Ga8Te5Se3 in Pm, Pm order with 19% unlike pairs by PBEsol+D3(BJ) (remark: doubtful: it includes the strain energy of another functional's geometry) => energy relative to the Pm ordering with 36% unlike pairs -0.824 meV atom⁻¹